4H-SiC (space group P63mc, hexagonal), chlorine dopant on a carbon site adjacent to a titanium dopant on a silicon site, 4H polytype, charge +2, spin 1/2, on the quasi-cubic site of C and the quasi-cubic site of Si, about Cs symmetry, nucleus: C with 3 Si at 1.83 to 1.88 Å and 1 Ti at 1.96 Å, 1.96 Å from the atom with the most spin; DD-PBE0 on HSE06 geometries; ¹³C Fermi contact term a: -8.38 MHz; ¹³C anisotropic hyperfine parameter b (A∥ = a + 2b): 0.74 MHz; spin-up minus spin-down electron count in the atom's Voronoi cell: -0.010 electrons